At the r2SCAN+D3(BJ) level, 2H-TaS₂ (+1.5% uniaxial strain parallel to [11-20]) shows a lowest Γ-point phonon frequency excluding acoustic modes (imaginary reported as negative) of 25.29 cm-1.

At the DFT-r2SCAN level, CrNbC₂ (Pmm2, No. 25) shows a lowest Γ-point phonon frequency excluding acoustic modes (imaginary reported as negative) of 212.2 cm-1.

At the DFT-r2SCAN level, Pb₃Mg₂S₃Se₂ (R3m, No. 160) shows a lowest Γ-point phonon frequency excluding acoustic modes (imaginary reported as negative) of 34.02 cm-1, a mean κ_lat (T = 300 K) of 1.081 W/m·K, a 300 K lattice thermal conductivity (LTC) transverse to the c axis of 1.087 W/m·K, a lattice thermal conductivity in the c direction at 300 K of 1.068 W/m·K and a direction-averaged lattice contribution to the thermal conductivity at 300 K with every element isotopically pure of 1.083 W/m·K.

At the DFT-HSE06 level, Ta₄AlGe (I422, No. 97) shows a lowest Γ-point phonon frequency excluding acoustic modes (imaginary reported as negative) of 99.30 cm-1.

According to PET-OMAD-S (machine-learned potential), ordered KMgP₀.₅As₀.₅ (P4mm, No. 99) has a lowest Γ-point phonon frequency excluding acoustic modes (imaginary reported as negative) of 96.14 cm-1.

At the DFT-r2SCAN level, Ag8SF6 (R-3) shows a lowest Γ-point phonon frequency excluding acoustic modes (imaginary reported as negative) of 26.80 cm-1.

According to DFT-r2SCAN, In4AlNSb4 (R3m) has a lowest Γ-point phonon frequency excluding acoustic modes (imaginary reported as negative) of -226.8 cm-1.

At the DFT-HSE06 level, ordered PdIn₀.₅Al₀.₅ (P4/mmm, No. 123) shows a lowest Γ-point phonon frequency excluding acoustic modes (imaginary reported as negative) of 84.95 cm-1.